| crystal | symmetry | case | functional | remark | result |
|---|---|---|---|---|---|
| Y4ScS5 | I4/mmm | neutral S-site vacancy (next to 6 Y), calculated in a cell of 50 atoms | PBEsol | - | density of states within about 0.4 eV of the Fermi energy 0.466 states/eV per atom |
| Cr3MoB4 | Cm | - | PBEsol | - | average volume per atom 8.7 Å³/atom |
| HfTiO4 | Pnc2 | neutral Hf-site vacancy, calculated in a cell of 24 atoms | vdW-DF | - | total magnetic moment per cell 4 μB; largest local magnetic moment (spin contribution) 0.664 μB |
| Ti2Rh3Cu | P-3m1 | neutral Cu-site vacancy, 36-atom cell, μ_i = μ_i(pure element) | PBEsol | - | defect formation energy 1.29 eV |
| KLi2LuSb2 | P-3m1 | (11-20) surface, 6.9 Å film | rMS-RPBEl | doubtful: it includes the strain energy of another functional's geometry | γ_surf 0.42 J/m² |
| K2NaScF6 | I4/m | (100) surface, 11.9 Å film | HSE06 | - | γ_surf 0.59 J/m² |
| InGa2AlAs4 | C2/m | neutral As-on-Ga antisite defect, 32-atom cell, μ_i = μ_i(pure element) | r²SCAN | - | defect formation energy 0.53 eV |
| Li3PSe4 | Pmn2_1 | - | PET-OMat-S (machine-learned potential) | - | enthalpy of formation -0.78 eV atom⁻¹ |